crystal; space group; method; result
Y2Rh2IrAuHg2; Pmmm, No. 47; r2SCAN+rVV10; bulk modulus B 143 GPa
MgCN2; R-3m, No. 166; r²SCAN; atomic volume 11 A^3/atom
FeN; Cmcm, No. 63; r²SCAN; "maximum magnetic moment on an individual atom 3.24 μ_B; magnetization 0.00 T"
Zn2AuSbO6; Cc, No. 9; r2SCAN+rVV10; atomic volume 12 A^3/atom
MoSeS; P-3m1, No. 164; r2SCAN+rVV10; net magnetic moment μ 0.0 μB per atom
V3In; Cmcm; r²SCAN; ΔE_f 0.0 eV atom⁻¹
Mg7Ni3Sb2; R-3m, No. 166; the learned potential PET-OMATPES, at its own relaxed structure and not DFT's; "mean atomic volume of the MLFF-optimized structure 19.54 A^3/atom; E_f (MLIP energies, MLIP-relaxed geometries) -0.137 eV atom⁻¹; formation energy with respect to competing phases, with relaxations and energies from the same ML interatomic potential 154 meV/atom"
MgCd2FeSn2O8; P222_1, No. 17; HSE06; "maximum magnetic moment on an individual atom 3.48 μ_B; magnetization 0.00 T; energy advantage of parallel spin alignment over the best alternative arrangement -2 meV per magnetic atom"